Calculated properties

Compound, Symmetry, Case, Method, Remark, Result, observed
Ni2Ag3, Immm, using the Ni2Cu3 cell parameters, r2SCAN, -, Debye temperature derived from elastic moduli 420.1 K, -
ordered BeS0.5Se0.5, I-42d, "(100) biaxial strain, ε = -3%", PBEsol+D3(BJ), doubtful, conduction-band effective mass 0.34 m_0, -
Nb5Mo, Cmmm, -, PET-OMat-S (machine-learned potential), -, arithmetic mean of the Voigt and Reuss shear moduli 18.99 GPa; Hill Young's modulus E_H 55.04 GPa; Hill-averaged Poisson ratio 0.449; longitudinal sound speed in the polycrystalline material 4.872 km/s; transverse acoustic velocity v_T in polycrystalline form 1.477 km/s; Debye temperature derived from elastic moduli 191.8 K, -
HfNi2Sb, Fm-3m, -, SevenNet-0 (machine-learned potential), -, lowest zone-center optical phonon frequency (negative if imaginary) 110.9 cm-1, -
Sc6IrCo, I4/mmm, -, r2SCAN, doubtful: it includes the strain energy of another functional's geometry, formation energy from the elements -0.35 eV per atom, -
Ba2TiO3F2, P4/nmm, -, PBEsol, -, atomic volume 15.3 Å3/atom, -
ScAl2N3, Amm2, -, mBJ, -, conduction-band effective mass 0.79 m_0, -
Pd4LiAg2, Immm, -, r2SCAN, -, calculated density 10.05 g cm⁻³; mean nearest-neighbour distance 2.721 Å; lattice parameter a 2.778 Å; b-axis length 3.965 Å; lattice parameter c 19.45 Å; average Li-site bond length (12 nearest neighbors) 2.758 Å, -
Ta2WVSe8, P3m1, using the Ta2WVS8 cell parameters, rev-vdW-DF2, doubtful, magnetic moment per atom 0.06 μB per atom, -
Gd2NBi, P4/nmm, -, r2SCAN, -, density of states within about 0.2 eV of the Fermi energy 0.067 states/eV per atom; spin polarization around the Fermi energy 92.51 %; maximum local spin moment 6.802 Bohr magnetons, -
BaBiSe2F, P4/nmm, -, MS2, doubtful: it includes the strain energy of another functional's geometry, formation energy from the elements -1.80 eV per atom, -
Mg2Pt4AlGa3, Pmm2, -, r2SCAN, -, calculated density 10.61 g cm⁻³; mean nearest-neighbour distance 2.590 Å, -
ZrNbC2, P-3m1, -, HSEsol, -, density of states within about 0.4 eV of the Fermi energy 0.209 states/eV per atom; arithmetic mean of the Voigt and Reuss shear moduli 221.8 GPa; Hill Young's modulus E_H 531.3 GPa; c11 579.9 GPa; c12 133.2 GPa; c13 164.4 GPa, "Zr0.5Nb0.5C (alloy, Fm-3m): Young's modulus 451 GPa (before irradiation)"
Mg4Mn3S6Se, R3m, -, PBEsol, -, magnetic moment per atom 1.07 μB per atom, -
Mg3HgS3Se, Amm2, -, r2SCAN, -, transverse acoustic velocity v_T in polycrystalline form 2.202 km/s; Debye temperature derived from elastic moduli 254.7 K, -
ZrNbSn2Se8, Pm, -, HSE06+D3(BJ), doubtful: it includes the strain energy of another functional's geometry, formation energy from the elements -0.75 eV per atom, -
Zr4MoN5, R-3m, -, r2SCAN, -, calculated density 7.556 g cm⁻³; mean nearest-neighbour distance 2.257 Å; lattice parameter a 3.233 Å; lattice parameter c 38.68 Å; average Mo-site bond length (6 nearest neighbors) 2.225 Å, -
NbRuFeIn, F-43m, -, LAK, -, atomic volume 15.8 Å3/atom, -
ordered Hf0.25Ti0.75O2, R-3m, -, DSH, -, computed minimum direct energy gap 3.731 eV, -
K2NiF4-type Rb2ZnF4, -, -, PBEsol, -, conduction-band effective mass 0.48 m_0, -
CrRh, R-3m, -, PBEsol, not the ground state; doubtful, longitudinal sound speed in the polycrystalline material 6.873 km/s; transverse acoustic velocity v_T in polycrystalline form 3.794 km/s; Debye temperature derived from elastic moduli 541.5 K, -
Zr5Mn3, P4/mmm, -, PET-OMat-S (machine-learned potential), -, atomic volume 17.9 Å3/atom, -
BaSrMgGa2P4, Cm, -, r2SCAN, doubtful, m_h* (harmonic average over directions) 0.577 m_0, -
C4H6I2N2Zn, Cmcm, P = 0.5 GPa, HSE06+D3(BJ), -, computed minimum direct energy gap 5.000 eV, -